Computed values

- adsorbate-free β-Si3N4(0001) surface, band of the Si-N stretch of N bonded to Hf and two Si (mixed with the Hf-N stretch of N bonded to Hf and two Si; skeletal bend at Si bonded to four N; one mode per cell) at the reacting site after the step Hf(NEtMe)4 → Hf(NEtMe)3* + NEtMe*, in-plane cell area of 1.5 nm²: PBEsol (remark: not checked against measurements; the product may have lower forms; less sure, as it couples to atoms that were held) surface-normal component of the infrared intensity per cell 59 km/mol
- H/Si(100)-(2×1) at 1 ML coverage (one H on each dimerized Si), band of the bend of CH bonded to two C and Hf (mixed with the rock of CH3 bonded to N; the 2nd highest in wavenumber of 6 such; one mode per cell) at the reacting site after the step Si-H* + HfCp(NMe2)3 → Si-Hf(C5H5)(NMe2)2* + HNMe2, in-plane cell area of 1.2 nm²: PBEsol (remark: not checked against measurements; the product may have lower forms; rough, from few k-points) IIR per cell (in-plane, x + y) 0.0 km/mol
- α-cristobalite SiO2(101) with 4.9 single silanols per nm², band of the O-H stretch of weakly hydrogen-bonded OH bonded to Si (one mode per cell) at the reacting site before the step O-H* + InMe3 → O-InMe2* + CH4, 1.6 nm² cell: rev-vdW-DF2 (remark: not checked against measurements) surface-normal component of the infrared intensity per cell 17 km/mol
- Si0.5Ge0.5(100)-(2×1):H (one H bonded to each dimer atom), band of the Ge-H stretch of GeH bonded to two Ge and Si (one mode per cell), in-plane cell area of 1.2 nm²: PBEsol (remark: not checked against measurements; one random arrangement of the alloy) surface-normal component of the infrared intensity per cell 10 km/mol
- AlN(10-10) with all Al on-top sites singly occupied by NH2 and all N on-top sites by H, band of the antisymmetric N-C stretch of CH3 bonded to N (mixed with the skeletal bend at Hf bonded to five N; 2 modes per cell) at the reacting site after the step N-H* + Hf(NMe2)4 → N-Hf(NMe2)3* + HNMe2, in-plane cell area of 0.9 nm²: PBEsol (remark: not checked against measurements; the product may have lower forms) surface-normal component of the infrared intensity per cell 17 km/mol
- Ge(100)-(2×1) surface made up of H–Ge–Ge–OH dimers with all OH groups on one side of the row, band of the O-H stretch of OH bonded to Ge (3 modes per cell) at the reacting site before the step O-H* + MoO2Cl2 → O-MoO2Cl* + HCl, in-plane cell area of 1.3 nm²: r²SCAN+rVV10 (remark: not checked against measurements; this method's intensities are noisy on Si and Ge, and weak ones by twofold or more) surface-normal component of the infrared intensity per cell 60 km/mol
- hydroxylated m-HfO2(-111) with 2.3 terminal and 2.3 bridging OH groups per nm², band of the antisymmetric deformation of CH3 bonded to N (4 modes per cell) at the reacting site after the step O-H* + SiMe2(NMe2)2 → O-SiMe2(NMe2)* + HNMe2, in-plane cell area of 1.3 nm²: rev-vdW-DF2 (remark: not checked against measurements; the product may have lower forms) surface-normal component of the infrared intensity per cell 13 km/mol
- hydroxylated α-Al2O3(0001), with 15.3 bridging OH per nm², band of the Al-O stretch of OH bonded to two Al and Hf (mixed with the skeletal bend at Al bonded to six O; motion of the slab's own bonds; one mode per cell) at the reacting site after the step O-H* + HfI4 → O-HfI3* + HI, 1.4 nm² cell: PBEsol (remark: not checked against measurements; the product may have lower forms; less sure, as it couples to atoms that were held; rough, from few k-points) IIR per cell (in-plane, x + y) 220 km/mol
- otherwise H-covered 4H-SiC(11-20), band of the antisymmetric deformation of SiH3 bonded to C (the lower in wavenumber of 2 such; one mode per cell) at the reacting site after the step SiH4(g) → SiH3* + H* (at two bonded surface atoms (bare Si and bare C)), 1.1 nm² cell: PBEsol (remark: not checked against measurements; the product may have lower forms) surface-normal component of the infrared intensity per cell 7.1 km/mol